Formula; Symmetry; System; Functional; Remark; Result
SrMgScCd; -; slab model of the (110) surface, ca. 8 Å thick, outermost strontium exchanged for calcium; LDA; -; near-Fermi-level density of states (DOS, window half-width ≈ 0.2 eV) 1.236 states/eV per atom
(010)-oriented WVO4 surface; Cmmm; film thickness 3.4 Å; PBE; -; "near-Fermi-level density of states (DOS, window half-width ≈ 0.2 eV) 0.697 states/eV per atom; spin polarization ratio near the Fermi energy 63.75 %; maximum site-projected spin moment 2.083 Bohr magnetons"
cobalt monoaluminide; -; slab model of the (110) surface, ca. 8 Å thick, outermost aluminum exchanged for boron; PBE; -; "near-Fermi-level density of states (DOS, window half-width ≈ 0.2 eV) 0.679 states/eV per atom; spin polarization ratio near the Fermi energy -10.39 %; maximum site-projected spin moment 1.111 Bohr magnetons"
ZrTiN2; Pmmn; (010) surface, 8.8 Å film; PBEsol; -; near-Fermi-level density of states (DOS, window half-width ≈ 0.2 eV) 0.423 states/eV per atom
WMoSi4; Cmmm; -; r²SCAN; doubtful; near-Fermi-level density of states (DOS, window half-width ≈ 0.2 eV) 0.068 states/eV per atom
Ru2CoPtAl4; P4/mmm; -; PBEsol; -; "near-Fermi-level density of states (DOS, window half-width ≈ 0.2 eV) 0.423 states/eV per atom; shear modulus (VRH average) 110.3 GPa; VRH Young's modulus 281.4 GPa; single-crystal elastic constant C11 323.9 GPa; single-crystal elastic constant C12 154.4 GPa; single-crystal elastic constant C13 140.6 GPa"
(001)-oriented face-centered cubic nickel surface; -; film thickness 3.5 Å; LDA; -; "near-Fermi-level density of states (DOS, window half-width ≈ 0.2 eV) 1.683 states/eV per atom; spin polarization ratio near the Fermi energy -78.91 %; maximum site-projected spin moment 0.717 Bohr magnetons"
Ba2Sb; I4/mmm; -; PBE; -; near-Fermi-level density of states (DOS, window half-width ≈ 0.2 eV) 0.607 states/eV per atom
(110)-oriented rock-salt nickel monohydride surface; -; film thickness 3.9 Å; r²SCAN; -; near-Fermi-level density of states (DOS, window half-width ≈ 0.2 eV) 0.922 states/eV per atom
(100)-oriented Nb2WMo2 surface; C2/m; film thickness 6.5 Å; PBEsol; -; near-Fermi-level density of states (DOS, window half-width ≈ 0.2 eV) 1.005 states/eV per atom
TaNi3; Pmmn; (100) surface, 8.5 Å film; optB88-vdW; -; near-Fermi-level density of states (DOS, window half-width ≈ 0.2 eV) 0.707 states/eV per atom
cadmium tin diarsenide; R-3m; -; LDA; -; "near-Fermi-level density of states (DOS, window half-width ≈ 0.2 eV) 0.542 states/eV per atom; average electron speed at the Fermi level 8.046 10⁵ m/s"
Fe3Ge; Pm-3m; (111) surface, 4.2 Å film; LDA; -; "near-Fermi-level density of states (DOS, window half-width ≈ 0.2 eV) 1.244 states/eV per atom; spin polarization ratio near the Fermi energy -73.39 %; maximum site-projected spin moment 2.533 Bohr magnetons"
(110)-oriented gamma''-iron mononitride surface; -; film thickness 10.3 Å; RPBE; doubtful; near-Fermi-level density of states (DOS, window half-width ≈ 0.2 eV) 0.728 states/eV per atom
RhSi; P21/c; (010) surface, 9.2 Å film; PBE; -; near-Fermi-level density of states (DOS, window half-width ≈ 0.2 eV) 0.312 states/eV per atom
PdTaNbSe6; Cm; -; r²SCAN; -; near-Fermi-level density of states (DOS, window half-width ≈ 0.2 eV) 0.134 states/eV per atom
(100)-oriented platinum dialuminide surface; I4/mcm; film thickness 12.2 Å; PBEsol; -; near-Fermi-level density of states (DOS, window half-width ≈ 0.2 eV) 0.418 states/eV per atom
TiSnS4; C2/m; two-dimensional structure, 2-layer stack; LDA; doubtful; near-Fermi-level density of states (DOS, window half-width ≈ 0.2 eV) 0.181 states/eV per atom
(100)-oriented LaBC surface; I4mm; film thickness 6.0 Å; PBEsol; -; near-Fermi-level density of states (DOS, window half-width ≈ 0.2 eV) 0.565 states/eV per atom
(110)-oriented L10 PtNi surface; -; film thickness 7.6 Å; PBE; -; near-Fermi-level density of states (DOS, window half-width ≈ 0.2 eV) 2.115 states/eV per atom
(110)-oriented HfTiGe2Si2 surface; F222; film thickness 6.6 Å; AM05; -; near-Fermi-level density of states (DOS, window half-width ≈ 0.2 eV) 0.467 states/eV per atom
(100)-oriented BaMgGe surface; P4/nmm; film thickness 11.6 Å; PBEsol; doubtful; near-Fermi-level density of states (DOS, window half-width ≈ 0.2 eV) 0.273 states/eV per atom
gold; -; slab model of the (111) surface, ca. 12 Å thick, outermost gold exchanged for aluminum; BLYP; -; near-Fermi-level density of states (DOS, window half-width ≈ 0.2 eV) 0.366 states/eV per atom
(11-20)-oriented NiAl2 surface; P-3m1; film thickness 5.6 Å; PBE; -; near-Fermi-level density of states (DOS, window half-width ≈ 0.2 eV) 0.612 states/eV per atom
(100)-oriented LuRu2Si2 surface; I4/mmm; film thickness 4.2 Å; PBE; -; near-Fermi-level density of states (DOS, window half-width ≈ 0.2 eV) 1.020 states/eV per atom
(110)-oriented CsCl-type nickel monoaluminide surface; -; film thickness 6.1 Å; r²SCAN; -; near-Fermi-level density of states (DOS, window half-width ≈ 0.2 eV) 0.478 states/eV per atom
LiAg2; P-3m1; -; optB88-vdW; -; "near-Fermi-level density of states (DOS, window half-width ≈ 0.2 eV) 0.284 states/eV per atom; average electron speed at the Fermi level 11.02 10⁵ m/s"
LuLa; -; slab model of the (11-20) surface, ca. 11 Å thick, outermost lanthanum exchanged for calcium; r²SCAN; -; near-Fermi-level density of states (DOS, window half-width ≈ 0.2 eV) 1.378 states/eV per atom
TiGeSi; -; (001) film, about 9 Å thick (on the ordered crystal's own axes), with C for the outermost Ge; vdW-DF-cx; -; near-Fermi-level density of states (DOS, window half-width ≈ 0.2 eV) 0.437 states/eV per atom
(10-10)-oriented CaCdPb surface; P-62m; film thickness 6.7 Å; PBE; -; near-Fermi-level density of states (DOS, window half-width ≈ 0.2 eV) 0.639 states/eV per atom
iron monoboride; -; slab model of the (001) surface, ca. 7 Å thick, outermost boron exchanged for gallium; PBE; -; "near-Fermi-level density of states (DOS, window half-width ≈ 0.2 eV) 0.615 states/eV per atom; spin polarization ratio near the Fermi energy -27.42 %; maximum site-projected spin moment 2.162 Bohr magnetons"
(010)-oriented TiIrSi2 surface; Pmc2_1; film thickness 9.3 Å; PBE; doubtful: the k-mesh, or the interpolation on it, may be too coarse; near-Fermi-level density of states (DOS, window half-width ≈ 0.2 eV) 0.693 states/eV per atom